[r²SCAN+rVV10] Pd (001)/TiO2 (101) (anatase type) stack: spacing = 1.75 Å
[r²SCAN] Hf3S (hafnium sulfide) (No. 63): volume = 18.8 Å³ per atom
[r²SCAN+rVV10] Ti6C5 (C2/m): work of adhesion to Cu(111) by r2SCAN+rVV10 = 2.59 J/m², energy of the interface with Cu(111) by r2SCAN+rVV10 = 1.53 J/m², wetting ratio with Cu(111) by r2SCAN+rVV10 = 0.695
[HSE06 + spin-orbit coupling] In0.3125Al0.6875As0.3125P0.6875/AlP0.1875As0.8125 grown on In0.125Ga0.875As(001): electron barrier from the first layer into the second = -0.0193 eV, hole barrier from the first layer into the second = -0.0683 eV, calculated first layer's gap = 1.96 eV, calculated second layer's gap = 1.88 eV